Computed values

## O vacancy in the near-interface region of crystalline monoclinic HfO2(001) on amorphous SiO2, z = 0.8 Å into m-HfO2, with z = 0 at interface 2
r2SCAN results
remark: one site in one model; a lower state of another sort isn't counted; the same calculation in HSE06 missed its lab check
(+2/+1) charge transition level above the VBM of monoclinic HfO2: 2.85 eV